Calculated properties

(0001)-oriented α-quartz (SiO2) with 9.7 × 10¹⁴ geminal surface hydroxyls per cm², etch step (*O)2Si(OH)2 + H2O(g) + H2O(g) → (*O)Si(OH)3 + *OH + H2O(g) (H2O breaking the Si-O back bond, with a second H2O as the proton's relay), 1.44 nm² cell
functional: transition-state theory on HSE06-D3(BJ)//r2SCAN+rVV10
remark: r2SCAN+rVV10 missed its lab check on barriers
base-10 logarithm of the first-order rate constant in s⁻¹ for reaction of the adsorbed reactant at 25 °C: -23.9
base-10 logarithm of the first-order rate constant in s⁻¹ for reaction of the adsorbed reactant at 250 °C: -8.7
base-10 logarithm of the first-order rate constant in s⁻¹ for reaction of the adsorbed reactant at 600 °C: -0.5